We ran DFT-r2SCAN on Ba(OH)Cl (space group P6_3mc, no. 186) and found that its net spin moment is 0.00 μB per atom.

When lanthanum silver titanium oxide (LaAgTiO4) (space group P4/nmm, no. 129) is calculated with DFT-r2SCAN, the net spin moment is 0.00 μB per atom.

We ran rev-vdW-DF2 on NH4In2I3 (space group P3m1, no. 156) and found that its net spin moment is 0.00 μB per atom.

We ran r²SCAN+rVV10 on AgIn2Te3I (space group Cm) and found that its net spin moment is 0.00 μB per atom.

When Mg3In intermetallic (space group Fm-3m, no. 225) is calculated with DFT-r2SCAN, the net spin moment is 0.00 μB per atom.

We ran r²SCAN+rVV10 on CaLa2GeCl4 (space group R-3m, no. 166) and found that its net spin moment is 0.00 μB per atom.

When ScTaTcCo intermetallic (space group F-43m, no. 216) is calculated with DFT-r2SCAN, the net spin moment is 0.00 μB per atom.

When ZnIBr (space group P3m1) is calculated with r²SCAN+rVV10, the net spin moment is 0.00 μB per atom.

When TaO(PO4) (space group P4/nmm, no. 129) is calculated with PBE0, the net spin moment is 0.00 μB per atom.

When zinc tin oxide (Zn6SnO8) (space group Fm-3m, no. 225) is calculated with DFT-r2SCAN, the net spin moment is 0.00 μB per atom.

When N3S3Cl3 (space group R3m, no. 160) is calculated with r²SCAN+D4, the net spin moment is 0.00 μB per atom.

When titanium molybdenum germanide (Ti2Mo3Ge3) (space group Fmm2, no. 42) is calculated with r²SCAN+rVV10, the net spin moment is 0.00 μB per atom.

When Li2MgAl (space group F-43m) is calculated with DFT-r2SCAN, the net spin moment is 0.00 μB per atom.

When CaBe2Ge2-type LaNi2As2 is calculated with DFT-r2SCAN, the net spin moment is 0.00 μB per atom.

We ran DFT-r2SCAN on Mg2IrPt2Zn (space group P4/mmm) and found that its net spin moment is 0.00 μB per atom.

When thallium tantalum sulfide (Tl3TaS4) (space group I-43m, no. 217) is calculated with DFT-HSE06, the net spin moment is 0.00 μB per atom.